DFT results

According to LAK on r²SCAN geometries, an O atom (neighbours Ga at 1.98 Å (which has 5 O), Zn at 2.03 Å (4 O), Zn at 2.07 Å (4 O), In at 2.17 Å (6 O); 2.48 Å from the defect) at interstitial H (charge 0; as H on metal; nearest metals Zn at 1.7 Å, Zn at 1.7 Å, Ga at 3.0 Å, Zn at 3.3 Å and In at 3.4 Å) in InGaZnO4 in a low-density amorphous state at 5.53 g/cm³ (remark: a learned potential made the glass; the structure isn't a minimum in HSE06; this form is never the stable one in HSE06) has a contact hyperfine parameter for O-17 of -41.5 MHz, a ¹⁷O hyperfine tensor eigenvalue closest to zero of -24.3 MHz, a principal ¹⁷O hyperfine coupling constant of intermediate magnitude of -24.8 MHz and a ¹⁷O hyperfine coupling A_zz (largest-magnitude principal value) of -75.3 MHz.

At the DFT-HSE06 level, Ta on Ga's site in zinc-blende GaP [F-43m] shows a zero-phonon energy for electron capture at a centre of charge +1 of 1.45 eV, a Franck-Condon shift d_FC for capture of an electron by a center of charge +1 of 0.14 eV, a mean phonon energy ħω for electron capture at q = +1 of 32 meV, a lower bound to the Huang-Rhys S factor for electron capture at a centre in charge state +1 of 4.3, a classical energy barrier to non-radiative electron capture by the defect in charge state +1 of 3.18 eV and an E_em (radiative e⁻ capture, initial charge +1) of 1.32 eV.

According to LDA on r²SCAN geometries, the (111) CTB in silicon carbide (SiC) [F-43m] (a rotation twin, under 3% compressive strain along the plane's normal, counting the work against that constant stress) (remark: not checked against measurements) has a planar fault energy of -2.0 mJ/m².

According to PBE0-D3(BJ)//ωB97X-D3(BJ), the vapor-phase conversion of MoO2I2 and SiCl3 into MoO2I and SiCl3I by an abstraction mechanism (remark: the same calculation in ωB97M-V missed its lab check on activation energies; part of the path wasn't followed, so the barrier may be higher) has a transition-state enthalpy at 298 K (relative to the separated reactants, doublet path) of -13.9 kJ/mol.

According to r²SCAN+rVV10 on rescaled rev-vdW-DF2 geometries, one molybdenum atom incorporated on the niobium sublattice of NbSi2 at 0.7 Å below the silicon-terminated (10-12) face (remark: the same calculation in rev-vdW-DF2 missed its lab check on pure metals) has an E_f(Mo_Nb) with respect to solid Mo and Nb of 0.17 eV and an E_seg (vs. equivalent site 4.1 Å deep, negative when this site is preferred) of -0.20 eV.

At the HSE06 on r²SCAN geometries level, InP (F-43m) with Ge on 3.7% of the In sites (7.3×10²⁰ cm⁻³) (periodic array of neutral dopants, at the undoped r2SCAN+rVV10 lattice, no spin-orbit coupling) (remark: not checked against measurements) shows an electron Fermi energy (E_F − E_c) with the donors replaced by host atoms and their electrons compensated by jellium of 1.020 eV.

At the RPBE on r²SCAN geometries level, interstitial B in amorphous TiN (relaxed from the largest voids, mean over sites) (remark: the same calculation in r2SCAN missed its lab check; a learned potential made the glass; some hops don't start from their lowest state; single hops understate the barrier to diffusion) shows a minimum migration energy for one hop of 0.92 eV and a solution energy at the saddle point of the lowest-barrier hop, relative to bulk B of 1.41 eV.

At the rev-vdW-DF2 level, the conversion of adsorbed CHC and adsorbed oxygen into adsorbed C2 and adsorbed OH on Rh(211) (remark: this method missed its lab check) shows an activation energy E_a (reference: reactants adsorbed separately) of 2.04 eV.

At the ωB97M-V//PBE0-D3(BJ) level, the gas-phase reaction Hf(NMe2)3(NEt2) → Hf(NMe2)2(NEt2) + NMe2 (remark: not checked against measurements) shows a bond dissociation enthalpy (BDE) at 298 K of 398.1 kJ mol⁻¹, a free energy change ΔG for the reaction at 298 K, 1 bar of 339 kJ mol⁻¹, a free energy change ΔG for the reaction at 500 K, 1 bar of 299 kJ mol⁻¹ and a free energy change ΔG for the reaction at 700 K, 1 bar of 258 kJ mol⁻¹.

According to CCSD(T)//ωB97X-D3(BJ), the gas-phase dissociative ionization e⁻ + W(O)Me → WMe⁺ + O + 2 e⁻ (remark: not checked against measurements) has a thermodynamic threshold energy at 0 K of 14.68 eV.

According to detailed balance with unit sticking on RPBE//rev-vdW-DF2, iPr-dad adsorbed on Ni/Si-terminated NiSi(111) (iPr-dad: 1,4-diisopropyl-1,4-diazabutadiene) (remark: the same calculation in rev-vdW-DF2 missed its lab check on binding energies; the surface itself rearranges) has a log10(k_d/s⁻¹) for desorption at 200 °C of 7.7, a log10(k_d/s⁻¹) for desorption at 300 °C of 9.9 and a log10(k_d/s⁻¹) for desorption at 400 °C of 11.5.

According to DFT-PBEsol, a Mo(Hf) center in monoclinic hafnium oxide (charge +2) has a nearest-neighbor Mo–O distance of 1.85 Å, a radial force constant of the shortest Mo–O pair of 14.1 eV/Å², a separation of molybdenum from its 2nd nearest neighbouring oxygen atom of 1.87 Å, a k_stretch(Mo–O) for the 2nd closest O atom to Mo of 11.1 eV/Å², a 3rd shortest Mo–O interatomic distance of 1.97 Å and a Mo–O stretching force constant for the 3rd nearest O atom of 6.2 eV/Å².

According to DD-r²SCAN + one-dimensional multiphonon theory with HSE06 coupling, Ni on C's site in C [Fd-3m] (net spin 3 μB at charge -1 and 2 μB at charge -2) (remark: the carrier changes its orbital on the way; from an extrapolated curve; other routes probably dominate; such values missed their lab check badly, and real capture can be far faster) has an electron-capture cross section of the -1 charge state at 300 K, direct multiphonon process of 2.4e-22 cm².

At the ωB97M-V//r²SCAN+rVV10 level, the reaction Hf(NMe2)4 → Hf(NMe2)3* + NMe2* (Hf(NMe2)4 = tetrakis(dimethylamido)hafnium) on hydroxylated m-ZrO2(-111) slab carrying 4.5 bridging OH per nm² (1.33 nm² cell) (remark: not checked against measurements) shows a ΔE_r for forming the adsorbed products from the non-interacting reactants of -2.70 eV.

At the HSE06 on r²SCAN geometries level, SnO2 (P42/mnm) with H on 3.12% of the O sites (1.7×10²¹ cm⁻³) (periodic array of neutral dopants, at the undoped r2SCAN lattice, no spin-orbit coupling) (remark: this method missed its lab check) shows a Burstein–Moss shift ΔE_BM (undoped host, rigid bands, same electron concentration) of 1.856 eV, an optical effective mass m*_opt from rigidly filling the undoped host's conduction band with as many electrons of 0.430 m_0 and a bare plasma frequency ω_p of the pristine host under rigid-band n-type doping to the same carrier density of 2.35 eV.

At the ωB97X-D3(BJ) level, the TS for the homogeneous vapor-phase exchange of ligands that converts Si(OCH3)4 and SiH2Cl2 into SiCl(OCH3)3 and SiH2ClOCH3 (singlet path) shows a breaking Si–O bond length of 1.96 Å, an order of the breaking silicon-oxygen bond from Mayer analysis of 0.51, a breaking Si–Cl bond length of 2.72 Å, an order of the breaking silicon-chlorine bond from Mayer analysis of 0.29, a forming Si–Cl bond length of 2.27 Å and a Mayer bond order (MBO) of the Si–Cl bond being formed of 0.81.